Calculated properties

ScGaInN3 [Pm]; PET-OMat-S (machine-learned potential) (remark: doubtful: the cell and its end members may not have kept one structure); energy of mixing from Sc2InN3 and Ga2InN3 in the P21/m structure: 70.49 meV/atom